Simulation summary

According to r²SCAN+rVV10, HfO2 (polar orthorhombic, No. 29) doped with Lu and Ta on 3.12% and 3.12% of the cation sites respectively (stress-free, single Hf30LuTaO64 special quasirandom structure, collective polarization reversal through the Pbcm intermediate with oxygen crossing the cation planes) has a volume per cation at the transition state of 32.33 Å³ and a calculated band gap (at the transition state) of 4.29 eV.